Calculated properties

Formula & Space group & Case & Functional & Remark & Result \\
\hline
monoclinic Sb$_4$Se$_3$ & C2/m, monoclinic & - & r2SCAN+D3(BJ) & - & density of electronic states g(E) within roughly 0.4 eV on either side of the Fermi level 0.113 states/eV per atom \\
monoclinic Ag$_2$Au$_5$Zn$_5$ & C2/m, monoclinic & neutral gold monovacancy (next to 2 Ag, 3 Au and 7 Zn), 36-atom cell & r2SCAN meta-GGA & - & density of electronic states g(E) within roughly 0.4 eV on either side of the Fermi level 0.273 states/eV per atom \\
cubic Cu$_5$Sn & F$\bar{4}$3m, cubic & neutral copper monovacancy (16-fold site), 24-atom cell & r2SCAN meta-GGA & - & density of electronic states g(E) within roughly 0.4 eV on either side of the Fermi level 0.392 states/eV per atom \\
tetragonal Ba$_2$Hg & I4/mmm, tetragonal & indium at the mercury position, 1 in 9 & N12 & - & density of electronic states g(E) within roughly 0.4 eV on either side of the Fermi level 0.980 states/eV per atom \\
tetragonal HfRh$_6$Sb & P4/mmm, tetragonal & - & HSE06 hybrid DFT & - & density of electronic states g(E) within roughly 0.4 eV on either side of the Fermi level 0.446 states/eV per atom \\
cubic AsPdS & P2$_1$3, cubic & bromine at the sulfur position, 1 in 8 & mBEEF & - & density of electronic states g(E) within roughly 0.4 eV on either side of the Fermi level 0.376 states/eV per atom \\
monoclinic Co$_8$NbTi$_3$ & Cm, monoclinic & tantalum at the titanium position (next to 12 Co and 4 Ti), 1 in 9 & r2SCAN meta-GGA & doubtful: the cells may differ in a second way, such as a distortion that only some of them made, so their differences needn't come from the stated change & density of electronic states g(E) within roughly 0.4 eV on either side of the Fermi level 1.287 states/eV per atom \\
L10 NiFe & P4/mmm & V substituting for Ni, 25% V & DFT-LDA & doubtful & density of electronic states g(E) within roughly 0.4 eV on either side of the Fermi level 1.219 states/eV per atom; spin polarization around the Fermi energy -5.72 %; net spin magnetization integrated over the cell 7.743 μ_B; highest spin moment of any atom 1.779 μ_B \\